rhombohedral Cr<sub>2</sub>S<sub>3</sub> (space group R-3, no. 148), neutral missing Cr atom (V<sub>Cr</sub>) (site 3 of 3), 30-atom supercell; DFT-PBEsol (remark: doubtful: the moment doesn't fit the electron count, so bands are partly filled on this k-mesh); cell spin magnetic moment: 1.628 μB; largest local magnetic moment (spin contribution): 2.335 μB
orthorhombic SiSn (space group Imm2, no. 44), neutral Si on the Sn site (Si<sub>Sn</sub>) (site 3 of 3), 30-site supercell, μ_Sn at the Sn-rich limit; PBE+D3(BJ) (remark: doubtful: it includes the strain energy of another functional's geometry); E<sub>form</sub>: -0.69 eV